Relaxed structures from a DFT study of these cases:
- an O vacancy with added 2 H near the interface of orthorhombic Hf0.5Zr0.5O2(100) on amorphous SiO2
- an O vacancy near the interface of orthorhombic Hf0.5Zr0.5O2(100) on amorphous SiO2

They can include metastable forms and reference structures, such as a clean host or a free molecule. Learned potentials proposed many of the starting structures, and made any amorphous part.

A periodic cell (H2Hf25O173Si37Zr25), relaxed in r2SCAN:
262
Lattice="11.3069 0 0 0.0483 11.343 0 0 0 25.8547" pbc="T T T"
O 9.688 7.993 0.022
O 11.198 10.256 0.035
O 6.724 1.065 0.141
O 2.869 6.002 0.181
O 4.939 7.638 0.223
O 9.302 1.871 0.273
O 0.331 6.764 0.34
O 7.257 8.829 0.259
O 4.874 4.126 0.405
O 2.454 10.919 0.37
Zr 2.429 1.837 0.933
Zr 9.109 4.119 0.936
Hf 1.085 4.952 0.928
Hf 3.563 9.305 1.083
Zr 11.312 8.598 1.202
Zr 4.643 5.846 1.315
Zr 6.834 10.696 1.262
Hf 10.466 0.604 1.428
Hf 5.908 2.783 1.352
Hf 8.235 7.402 1.415
O 8.799 10.725 1.731
O 4.258 1.581 1.755
O 10.916 3.672 1.805
O 6.589 6.209 1.892
O 1.88 8.434 1.902
O 7.691 3.325 2.418
O 2.029 3.42 2.396
O 5.343 10.076 2.418
O 0.951 1.082 2.451
O 8.914 5.61 2.568
O 9.925 7.926 2.571
O 6.487 1.021 2.716
O 3.222 5.6 2.706
O 4.202 7.898 2.655
O 11.044 10.233 2.683
O 5.289 4.014 3.011
O 0.714 6.114 2.982
O 7.502 8.644 2.996
O 3.027 10.687 3.019
O 9.791 1.607 3.095
Zr 4.615 0.51 3.617
Zr 0.277 2.842 3.597
Zr 7.084 5.121 3.66
Zr 2.469 7.344 3.652
Zr 9.277 9.7 3.724
Hf 7.935 1.805 3.994
Hf 3.415 4.057 4.006
Hf 10.31 6.301 4.011
Hf 5.652 8.589 3.996
Hf 1.271 10.877 3.974
O 3.439 1.95 4.394
O 10.307 4.219 4.464
O 1.219 8.765 4.503
O 8.071 11.091 4.503
O 5.827 6.493 4.572
O 0.513 1.28 5.02
O 7.317 3.554 5.048
O 5.094 10.357 5.041
O 9.616 8.103 5.074
O 1.678 3.561 5.199
O 2.761 5.836 5.196
O 8.428 5.856 5.199
O 3.938 8.118 5.233
O 6.179 1.342 5.303
O 10.724 10.393 5.267
O 9.146 1.962 5.736
O 4.563 4.16 5.722
O 6.977 8.82 5.688
O 2.458 11.051 5.712
O 0.099 6.45 5.819
Zr 9.131 4.005 6.215
Zr 2.323 1.791 6.273
Zr 4.598 6.259 6.306
Zr 0.105 8.662 6.289
Zr 6.86 10.968 6.292
Hf 10.403 0.638 6.61
Hf 8.187 7.548 6.612
Hf 3.684 9.686 6.614
Hf 5.861 2.966 6.701
Hf 1.416 5.088 6.695
H 10.17 6.028 6.953
O 4.145 1.643 7.122
O 11.025 3.813 7.082
O 1.948 8.55 7.134
H 6.71 6.296 7.192
O 8.704 10.836 7.155
O 9.377 5.742 7.499
O 0.864 1.118 7.603
O 9.92 8.056 7.704
O 5.435 10.271 7.665
O 7.71 3.567 7.768
O 3.2 5.612 7.789
O 4.308 7.992 7.834
O 11.069 10.253 7.824
O 6.592 1.204 7.946
O 2.025 3.369 7.954
O 7.526 8.608 8.325
O 9.775 1.744 8.414
O 0.786 6.243 8.359
O 3.091 10.803 8.399
O 5.148 3.602 8.565
Zr 0.167 2.885 8.937
Zr 6.649 5.148 8.915
Zr 2.535 7.447 8.887
Zr 9.238 9.805 8.897
Zr 4.766 0.733 8.951
Hf 1.247 10.842 9.15
Hf 10.282 6.513 9.29
Hf 5.693 8.778 9.277
Hf 7.943 1.987 9.352
Hf 3.357 4.032 9.44
O 5.577 6.656 9.606
O 1.181 8.753 9.646
O 10.354 4.414 9.804
O 8.297 11.332 9.989
O 0.656 1.238 10.108
O 3.495 1.941 10.064
O 5.161 10.535 10.245
O 2.688 5.875 10.325
O 8.438 6.027 10.272
O 9.623 8.24 10.283
O 10.727 10.438 10.366
O 7.289 3.734 10.453
O 3.886 8.279 10.549
O 6.203 1.499 10.625
O 1.609 3.57 10.671
O 7.016 8.993 10.919
O 9.206 2.265 11.103
O 4.687 4.379 11.059
O 11.319 6.6 11.082
O 2.187 10.813 11.163
Zr 9.043 4.34 11.435
Zr 4.414 6.476 11.472
Zr 0.175 8.75 11.489
Zr 2.149 1.544 11.562
Hf 9.974 0.455 11.666
Zr 6.739 11.001 11.679
Hf 8.25 7.605 11.797
Hf 1.232 5.297 11.906
Hf 5.909 3.082 12.11
O 6.381 6.465 12.094
O 1.861 8.248 12.324
Hf 3.356 9.569 12.36
O 10.847 4.038 12.53
O 0.228 1.518 12.625
O 8.457 11.174 12.612
O 3.015 5.826 12.89
O 8.761 5.849 12.938
O 9.901 8.22 12.892
O 3.443 0.902 12.995
O 10.971 10.375 12.966
O 6.063 1.298 13.131
O 5.208 10.391 13.119
O 7.444 3.84 13.237
O 4.62 7.792 13.202
O 1.868 3.284 13.296
Si 0.244 2.908 13.428
Si 6.127 7.302 13.537
O 7.317 8.343 13.501
O 4.49 3.402 13.557
Si 4.803 0.506 13.802
O 0.8 5.865 13.831
Si 10.33 9.313 14.033
Si 7.82 5.195 14.118
O 2.713 9.873 14.229
Si 3.143 3.506 14.403
Si 2.28 6.129 14.379
O 6.496 6.072 14.571
O 0.303 8.745 14.831
O 11.016 2.71 14.89
O 9.197 9.637 15.141
O 2.889 4.877 15.216
O 2.531 7.449 15.249
Si 1.869 8.935 15.219
O 4.775 0.676 15.426
O 2.846 2.331 15.484
O 8.708 5.029 15.453
O 0.361 0.302 15.983
Si 11.055 1.774 16.206
Si 4.093 1.826 16.377
O 5.034 3.159 16.536
O 9.519 7.381 16.452
O 9.502 1.57 16.605
Si 9.203 8.968 16.633
Si 9.406 5.792 16.714
O 1.771 9.551 16.734
O 10.794 5.023 17.051
Si 0.538 10.508 17.161
O 0.533 2.64 17.325
O 7.483 3.083 17.299
O 7.772 9.159 17.424
O 10.435 9.708 17.408
Si 6.024 3.587 17.743
O 3.671 1.387 17.884
Si 8.679 2.173 17.852
Si 11.065 3.821 18.122
O 6.075 5.162 18.142
O 8.609 5.582 18.089
O 0.802 0.001 18.514
O 8.051 0.944 18.676
O 9.71 3.105 18.699
Si 7.062 8.92 18.893
O 5.561 2.747 19.043
Si 7.319 5.814 18.996
O 5.448 9.067 19.184
Si 4.255 1.845 19.347
O 0.637 4.341 19.345
O 7.295 7.385 19.294
O 1.263 6.912 19.696
O 7.781 9.956 19.904
Si 8.425 0.067 19.976
Si 0.295 10.956 19.982
O 4.724 0.538 20.146
O 0.532 9.378 20.087
O 10.049 11.261 20.096
O 3.289 2.659 20.381
O 7.463 5.061 20.413
Si 1.147 5.444 20.376
O 3.071 8.746 20.413
Si 1.539 8.245 20.58
Si 4.679 8.799 20.611
O 2.619 5.1 20.91
O 0.972 0.444 21.141
O 5.07 4.375 21.185
O 7.946 0.883 21.259
Si 3.562 3.911 21.413
O 5.175 7.443 21.352
Si 4.686 0.163 21.726
Si 6.572 4.62 21.685
O 0.179 5.531 21.677
O 5.067 9.936 21.706
O 1.081 7.946 22.111
O 7.2 3.259 22.259
O 3.252 0.415 22.361
Si 7.221 1.664 22.433
Si 1.683 0.651 22.56
O 5.731 1.058 22.574
O 6.49 5.769 22.828
Si 0.456 6.629 22.845
Si 5.454 7.018 22.895
O 3.373 3.673 23.011
O 1.388 2.133 23.141
O 4.08 6.675 23.661
O 10.402 6.793 23.694
O 6.167 8.214 23.749
O 1.228 10.916 23.671
O 8.094 1.403 23.775
O 1.609 6.207 23.88
Si 2.506 2.851 24.112
Si 2.825 6.942 24.685
O 3.311 1.734 24.942
O 2.649 8.471 25.182
Si 7.925 1.901 25.276
Si 10.183 6.45 25.279
Si 5.877 8.666 25.256
Si 1.144 11.09 25.26
O 1.866 3.586 25.461
O 10.675 4.795 25.504
O 7.435 3.405 25.633
O 5.206 10.095 25.638
O 0.593 1.218 25.777
O 8.632 5.905 25.818

A periodic cell (H2Hf25O173Si37Zr25, charge +1, net moment 1 μB), relaxed in r2SCAN:
262
Lattice="11.3069 0 0 0.0483 11.343 0 0 0 25.8547" pbc="T T T"
O 9.694 8.006 0.006
O 11.197 10.285 0.031
O 6.743 1.076 0.154
O 2.878 6.017 0.172
O 4.952 7.659 0.221
O 9.317 1.892 0.279
O 0.34 6.782 0.322
O 7.271 8.845 0.253
O 4.884 4.122 0.408
O 2.458 10.927 0.366
Zr 2.443 1.852 0.933
Zr 9.125 4.13 0.93
Hf 1.095 4.971 0.914
Hf 3.569 9.305 1.044
Zr 11.313 8.617 1.178
Zr 4.657 5.853 1.288
Zr 6.849 10.703 1.263
Hf 10.484 0.624 1.425
Hf 5.929 2.785 1.355
Hf 8.248 7.414 1.402
O 8.816 10.746 1.739
O 4.271 1.597 1.77
O 10.929 3.696 1.818
O 6.603 6.218 1.878
O 1.881 8.452 1.885
O 7.711 3.336 2.428
O 2.046 3.431 2.425
O 5.348 10.098 2.414
O 0.958 1.105 2.457
O 8.921 5.623 2.577
O 9.937 7.942 2.559
O 6.508 1.037 2.739
O 3.25 5.605 2.69
O 4.197 7.926 2.655
O 11.063 10.249 2.679
O 0.732 6.132 2.942
O 5.312 4.023 3.014
O 7.509 8.682 2.974
O 3.035 10.728 3.029
O 9.808 1.629 3.105
Zr 4.62 0.522 3.61
Zr 0.283 2.864 3.602
Zr 7.093 5.12 3.636
Zr 2.452 7.349 3.61
Zr 9.291 9.724 3.708
Hf 7.97 1.831 4.013
Hf 3.441 4.073 4.005
Hf 10.34 6.317 4.003
Hf 5.669 8.612 3.968
Hf 1.28 10.9 3.973
O 3.486 1.983 4.441
O 10.336 4.255 4.503
O 5.864 6.526 4.533
O 1.262 8.805 4.498
O 8.115 11.124 4.526
O 0.534 1.298 5.031
O 5.092 10.359 5.042
O 7.321 3.574 5.066
O 9.614 8.117 5.056
O 1.689 3.58 5.23
O 2.787 5.836 5.154
O 8.466 5.868 5.219
O 3.955 8.115 5.246
O 6.2 1.321 5.329
O 10.738 10.4 5.266
O 4.675 4.23 5.713
O 0.205 6.522 5.726
O 7.004 8.851 5.664
O 2.486 11.076 5.728
O 9.196 2.03 5.755
Zr 4.585 6.321 6.224
Zr 2.319 1.815 6.281
Zr 9.14 4.101 6.264
Zr 0.117 8.649 6.259
Zr 6.879 10.924 6.285
Hf 10.393 0.644 6.605
Hf 8.194 7.5 6.565
Hf 3.675 9.69 6.607
Hf 5.874 2.899 6.669
Hf 1.396 5.142 6.68
H 6.502 6.429 7.121
O 1.974 8.541 7.129
O 4.15 1.719 7.17
O 10.968 3.993 7.17
O 8.71 10.842 7.169
O 0.849 1.14 7.609
O 9.928 7.968 7.647
O 7.686 3.402 7.739
O 5.424 10.25 7.676
O 3.201 5.647 7.753
O 8.749 5.718 7.787
O 11.074 10.224 7.822
O 2.009 3.396 7.949
O 4.347 7.94 7.877
O 6.552 1.161 7.984
O 7.531 8.582 8.317
O 9.793 1.734 8.437
O 0.77 6.272 8.358
O 3.087 10.807 8.395
O 5.24 3.842 8.486
H 5.008 6.56 8.811
Zr 7.039 5.084 8.871
Zr 2.497 7.457 8.89
Zr 9.249 9.76 8.884
Zr 4.751 0.702 8.964
Zr 0.186 2.891 8.959
Hf 10.21 6.437 9.177
Hf 1.236 10.849 9.155
Hf 5.721 8.841 9.287
Hf 7.961 1.904 9.37
Hf 3.416 4.04 9.387
O 5.63 6.536 9.56
O 1.207 8.783 9.646
O 10.284 4.37 9.8
O 3.519 1.976 10.026
O 8.291 11.275 9.982
O 0.642 1.228 10.13
O 9.622 8.174 10.229
O 2.711 5.855 10.297
O 5.16 10.527 10.274
O 7.318 3.703 10.418
O 8.4 6.003 10.373
O 10.725 10.399 10.369
O 3.957 8.217 10.525
O 1.593 3.568 10.649
O 6.206 1.48 10.659
O 7.026 8.98 10.912
O 11.29 6.551 11.023
O 4.654 4.338 11.091
O 2.241 10.836 11.145
O 9.183 2.219 11.155
Zr 9.049 4.3 11.498
Zr 4.369 6.422 11.529
Zr 0.155 8.685 11.461
Zr 2.172 1.558 11.555
Hf 10.015 0.425 11.686
Zr 6.755 10.99 11.719
Hf 8.252 7.59 11.811
Hf 1.212 5.285 11.886
Hf 5.891 3.058 12.139
O 6.349 6.48 12.067
O 1.876 8.201 12.251
Hf 3.357 9.542 12.345
O 10.86 4.005 12.528
O 0.265 1.491 12.638
O 8.484 11.133 12.614
O 2.991 5.8 12.903
O 9.896 8.204 12.878
O 3.471 0.951 12.988
O 8.754 5.842 12.97
O 11 10.334 12.953
O 5.19 10.388 13.119
O 6.085 1.28 13.167
O 7.44 3.839 13.225
O 4.594 7.78 13.216
O 1.884 3.275 13.294
Si 0.267 2.884 13.44
Si 6.109 7.301 13.532
O 7.298 8.342 13.495
O 4.511 3.411 13.598
Si 4.802 0.501 13.819
O 0.773 5.861 13.81
Si 10.339 9.291 14.029
Si 7.803 5.188 14.139
O 2.688 9.854 14.187
Si 3.146 3.494 14.424
Si 2.244 6.11 14.391
O 6.468 6.061 14.551
O 0.306 8.704 14.815
O 11.014 2.699 14.89
O 9.206 9.619 15.131
O 2.852 4.862 15.227
O 2.527 7.437 15.236
Si 1.865 8.922 15.209
O 4.761 0.656 15.439
O 2.845 2.315 15.493
O 8.675 5.015 15.476
O 0.358 0.293 15.975
Si 11.052 1.763 16.212
Si 4.09 1.814 16.396
O 9.515 7.367 16.441
O 5.031 3.147 16.542
O 9.5 1.559 16.608
Si 9.207 8.957 16.631
Si 9.402 5.781 16.724
O 1.778 9.551 16.712
O 10.793 5.008 17.035
Si 0.544 10.503 17.156
O 0.535 2.631 17.322
O 7.483 3.074 17.298
O 7.78 9.155 17.42
O 10.447 9.692 17.395
Si 6.027 3.581 17.747
O 3.671 1.378 17.901
Si 8.678 2.167 17.857
Si 11.067 3.815 18.118
O 6.085 5.158 18.138
O 8.623 5.577 18.106
O 0.862 11.338 18.505
O 8.049 0.942 18.685
O 9.714 3.1 18.697
Si 7.072 8.919 18.894
O 5.562 2.747 19.049
Si 7.323 5.811 19.002
O 5.46 9.075 19.185
O 0.645 4.343 19.332
O 7.297 7.382 19.291
Si 4.26 1.843 19.361
O 1.27 6.914 19.688
O 7.801 9.949 19.904
Si 8.436 0.063 19.98
Si 0.308 10.959 19.978
O 0.542 9.381 20.086
O 10.063 11.27 20.086
O 4.739 0.539 20.16
O 3.293 2.657 20.393
O 7.468 5.057 20.417
Si 1.153 5.445 20.365
O 3.082 8.745 20.407
Si 1.549 8.246 20.573
Si 4.688 8.8 20.609
O 2.623 5.101 20.908
O 0.989 0.451 21.133
O 5.075 4.377 21.187
O 7.96 0.872 21.269
O 5.186 7.442 21.346
Si 3.567 3.915 21.415
Si 4.699 0.159 21.738
Si 6.578 4.615 21.688
O 0.183 5.53 21.666
O 5.069 9.93 21.714
O 1.094 7.944 22.105
O 7.203 3.252 22.263
O 3.264 0.421 22.372
Si 7.232 1.658 22.437
Si 1.694 0.658 22.553
O 5.747 1.044 22.592
O 6.499 5.766 22.831
Si 0.462 6.628 22.83
Si 5.468 7.018 22.887
O 3.382 3.685 23.017
O 1.4 2.138 23.146
O 4.093 6.681 23.659
O 10.408 6.794 23.682
O 6.183 8.214 23.743
O 1.23 10.927 23.667
O 8.11 1.408 23.782
O 1.613 6.205 23.872
Si 2.519 2.858 24.112
Si 2.829 6.945 24.665
O 3.324 1.745 24.952
O 2.658 8.476 25.167
Si 5.894 8.681 25.243
Si 7.94 1.913 25.277
Si 10.193 6.46 25.264
Si 1.15 11.111 25.252
O 1.881 3.594 25.468
O 10.687 4.804 25.504
O 7.446 3.415 25.641
O 5.221 10.108 25.63
O 0.608 1.238 25.781
O 8.646 5.915 25.817

A periodic cell (H2Hf25O173Si37Zr25, charge +1, net moment 1 μB), relaxed in r2SCAN:
262
Lattice="11.3069 0 0 0.0483 11.343 0 0 0 25.8547" pbc="T T T"
O 11.174 10.306 0.023
O 6.726 1.089 0.16
O 2.861 6.032 0.179
O 4.941 7.665 0.21
O 9.298 1.911 0.288
O 0.317 6.791 0.323
O 7.257 8.857 0.253
O 4.868 4.135 0.423
O 2.437 10.939 0.362
Zr 2.428 1.865 0.938
Zr 9.104 4.142 0.941
Hf 1.073 4.977 0.906
Hf 3.555 9.318 1.028
Zr 11.289 8.635 1.166
Zr 4.639 5.871 1.292
Zr 6.834 10.713 1.264
Hf 10.47 0.643 1.427
Hf 5.913 2.795 1.366
Hf 8.232 7.427 1.405
O 8.803 10.761 1.737
O 4.255 1.61 1.776
O 10.907 3.713 1.825
O 6.578 6.244 1.902
O 1.861 8.465 1.867
O 2.025 3.447 2.424
O 7.691 3.354 2.443
O 5.331 10.11 2.409
O 0.939 1.125 2.46
O 8.893 5.639 2.59
O 4.182 7.938 2.632
O 9.921 7.956 2.551
O 6.493 1.049 2.746
O 3.244 5.617 2.702
O 11.051 10.265 2.671
O 0.714 6.139 2.938
O 5.297 4.03 3.031
O 7.495 8.704 2.967
O 3.017 10.74 3.024
O 9.787 1.642 3.113
Zr 4.603 0.528 3.612
Zr 0.257 2.882 3.616
Zr 2.428 7.374 3.58
Zr 7.062 5.138 3.652
Zr 9.28 9.749 3.699
Hf 7.95 1.847 4.027
Hf 3.42 4.075 4.009
Hf 10.328 6.319 4
Hf 5.657 8.617 3.959
Hf 1.263 10.921 3.972
O 3.466 1.99 4.441
O 10.307 4.267 4.52
O 1.246 8.819 4.483
O 8.108 11.145 4.525
O 5.822 6.533 4.563
O 0.511 1.315 5.035
O 9.619 8.137 5.039
O 5.08 10.357 5.033
O 7.286 3.596 5.091
O 2.738 5.859 5.148
O 1.666 3.589 5.235
O 8.442 5.888 5.247
O 3.914 8.126 5.209
O 6.182 1.329 5.338
O 10.73 10.416 5.26
O 7.008 8.863 5.64
O 4.627 4.238 5.732
O 0.176 6.536 5.727
O 2.466 11.089 5.722
O 9.168 2.051 5.773
Zr 4.45 6.358 6.22
Zr 2.309 1.822 6.29
Zr 9.084 4.116 6.306
Zr 0.128 8.668 6.258
Zr 6.866 10.925 6.29
Hf 8.255 7.556 6.541
Hf 10.376 0.651 6.607
Hf 3.665 9.703 6.608
Hf 5.853 2.9 6.688
Hf 1.335 5.145 6.687
H 6.458 6.563 6.991
H 6.249 5.587 7.061
O 1.964 8.54 7.12
O 4.14 1.723 7.182
O 10.908 4.029 7.2
O 8.705 10.826 7.158
O 0.833 1.145 7.609
O 9.961 7.964 7.644
O 3.144 5.638 7.716
O 5.419 10.235 7.66
O 7.655 3.421 7.772
O 8.607 5.788 7.839
O 4.319 7.949 7.804
O 11.065 10.233 7.822
O 1.974 3.396 7.947
O 6.544 1.157 7.982
O 7.542 8.578 8.285
O 9.778 1.727 8.439
O 0.752 6.266 8.37
O 3.076 10.803 8.38
O 5.234 3.857 8.489
Zr 2.526 7.437 8.886
Zr 9.245 9.752 8.891
Zr 4.76 0.648 8.98
Zr 0.173 2.875 8.978
Zr 6.95 5.11 9.047
Hf 10.188 6.407 9.179
Hf 1.233 10.835 9.157
Hf 5.73 8.714 9.259
Hf 7.953 1.897 9.375
Hf 3.404 4.024 9.374
O 5.715 6.581 9.568
O 1.223 8.773 9.639
O 10.271 4.345 9.811
O 3.515 1.959 10
O 8.279 11.26 9.958
O 0.625 1.21 10.14
O 9.611 8.145 10.218
O 2.728 5.826 10.271
O 5.167 10.455 10.255
O 8.426 5.955 10.442
O 10.723 10.376 10.373
O 7.314 3.674 10.474
O 3.924 8.191 10.494
O 1.599 3.55 10.646
O 6.191 1.445 10.653
O 7.037 8.936 10.909
O 11.297 6.533 11.015
O 4.686 4.307 11.059
O 2.269 10.834 11.134
O 9.186 2.196 11.171
Zr 4.454 6.402 11.443
Zr 0.156 8.656 11.447
Zr 2.189 1.546 11.549
Zr 9.072 4.273 11.553
Hf 10.038 0.408 11.699
Zr 6.756 10.945 11.696
Hf 8.259 7.567 11.838
Hf 1.249 5.286 11.873
O 6.393 6.408 12.121
Hf 5.908 3.033 12.163
O 1.867 8.194 12.251
Hf 3.376 9.503 12.312
O 10.893 3.998 12.536
O 8.494 11.088 12.584
O 0.291 1.484 12.651
O 3.043 5.806 12.853
O 9.909 8.191 12.882
O 3.506 0.998 12.975
O 8.783 5.823 13.022
O 11.016 10.323 12.957
O 5.183 10.384 13.103
O 6.118 1.257 13.174
O 4.623 7.771 13.153
O 1.914 3.284 13.29
O 7.457 3.823 13.257
Si 0.303 2.879 13.448
Si 6.115 7.27 13.547
O 7.296 8.322 13.507
O 4.546 3.424 13.605
Si 4.816 0.496 13.811
O 0.826 5.871 13.787
Si 10.361 9.276 14.031
Si 7.81 5.175 14.174
O 2.702 9.864 14.15
Si 2.306 6.128 14.344
Si 3.174 3.507 14.419
O 6.476 6.054 14.595
O 0.331 8.692 14.815
O 11.047 2.701 14.899
O 9.227 9.601 15.134
O 2.901 4.888 15.203
O 2.581 7.454 15.195
Si 1.895 8.929 15.181
O 4.764 0.655 15.432
O 2.864 2.336 15.493
O 8.675 4.995 15.515
O 0.376 0.289 15.974
Si 11.072 1.76 16.217
Si 4.106 1.818 16.392
O 5.056 3.144 16.544
O 9.531 7.354 16.454
O 9.518 1.558 16.61
Si 9.232 8.945 16.638
Si 9.417 5.77 16.747
O 1.813 9.555 16.688
O 10.808 4.996 17.05
Si 0.574 10.493 17.147
O 0.554 2.619 17.336
O 7.5 3.07 17.31
O 7.808 9.154 17.433
O 10.48 9.678 17.392
Si 6.044 3.578 17.755
O 3.678 1.384 17.896
Si 8.694 2.159 17.862
Si 11.083 3.801 18.13
O 8.649 5.574 18.138
O 6.107 5.154 18.15
O 0.895 11.319 18.502
O 8.057 0.935 18.686
O 9.731 3.085 18.709
Si 7.089 8.919 18.902
Si 7.34 5.81 19.018
O 5.57 2.743 19.055
O 5.474 9.073 19.186
O 0.659 4.33 19.346
O 7.31 7.382 19.302
Si 4.263 1.844 19.359
O 1.269 6.908 19.692
O 7.812 9.95 19.917
Si 8.451 0.063 19.984
Si 0.324 10.955 19.972
O 0.545 9.377 20.098
O 10.079 11.274 20.069
O 4.727 0.535 20.156
O 3.297 2.661 20.393
O 7.477 5.063 20.437
Si 1.157 5.441 20.373
O 3.087 8.737 20.401
Si 1.554 8.24 20.576
Si 4.694 8.796 20.605
O 2.627 5.106 20.921
O 1.003 0.454 21.125
O 5.08 4.378 21.189
O 7.988 0.877 21.276
O 5.189 7.438 21.346
Si 3.572 3.917 21.417
Si 4.697 0.155 21.734
Si 6.579 4.616 21.7
O 0.181 5.527 21.67
O 5.066 9.927 21.711
O 1.102 7.936 22.11
O 7.204 3.252 22.271
O 3.269 0.421 22.384
Si 7.239 1.657 22.437
Si 1.697 0.665 22.549
O 5.755 1.038 22.579
O 6.49 5.763 22.846
Si 0.456 6.626 22.833
Si 5.461 7.018 22.889
O 3.391 3.686 23.021
O 1.404 2.146 23.14
O 4.082 6.685 23.656
O 10.398 6.797 23.68
O 6.176 8.219 23.74
O 1.218 10.941 23.665
O 8.102 1.41 23.793
O 1.6 6.201 23.883
Si 2.517 2.866 24.112
Si 2.819 6.95 24.664
O 3.316 1.756 24.961
O 2.648 8.484 25.157
Si 5.884 8.69 25.237
Si 1.131 11.13 25.248
Si 7.922 1.925 25.283
Si 10.174 6.468 25.263
O 1.87 3.605 25.464
O 10.664 4.81 25.504
O 7.426 3.427 25.649
O 5.207 10.117 25.623
O 0.593 1.256 25.782
O 8.627 5.926 25.826
O 9.674 8.018 25.851
